Computed values

tantalum dioxybromide (space group Cmcm, orthorhombic)
functional: HSE06 hybrid DFT
theoretical bandgap energy: 2.80 eV